In experiments on HfN (Fm-3m), the work function is 3.7 eV. At the DFT-r2SCAN level, the (001) face of B1 HfN (t_film = 13.6 Å) shows a work function φ of 2.1 eV.
According to DFT-PBEsol, a (11-20)-oriented slab of NiAs (≈7-Å-thick layer) has a work function φ of 5.0 eV.
According to DFT-PBE, the (110) surface of PtF4 [Fdd2] (10.1 Å film) has a work function φ of 8.3 eV.
At the DFT-r2SCAN level, a (11-20)-oriented slab of CaSi2 (thickness of about 8 Å, with substitution of the outermost Ca by Ba) shows a work function φ of 2.9 eV.